DFT-PBEsol run on perovskite KNbO3, (111) film at +2% biaxial strain, space group Cm (remark: not checked against measurements) finished: strain energy relative to the stress-free cell = 40.2 meV per formula unit, mean in-plane stress (positive if tensile) = 4.9 GPa